## FeCoNiAl (P4mm)
GGA-PBEsol results
near-Fermi-level density of states (DOS, window half-width ≈ 0.2 eV): 0.881 states/eV per atom
avg. Fermi velocity v_F: 2.404 10⁵ m/s
near-E_F spin polarization: -58.06 %
max. atomic spin moment m_s: 2.760 μB